DFT results

Calculations on BeZnS₂ (P4̄m2) with PBEsol+D3(BJ) yield an ε(0) of 8.

Calculations on CdZnGeSe₄ (I4̄) (+1.2% uniaxial strain along [100]) with r²SCAN yield an ε(0) of 10.